Computed values

Task: estimate the G0W0 with the Bethe-Salpeter equation (from r2SCAN) result for rhombohedral ordered In1.5Ga0.5O3 (space group #148).
Answer: lowest zero-momentum exciton energy EX (G0W0/BSE) 3.29 eV and theoretical exciton binding energy Eb accounted for in the optical band gap 0.18 eV

Task: estimate the HSE result for orthorhombic CeO7Pa2 (space group #71).
Answer: magnetic moment per atom 0.0 μB per atom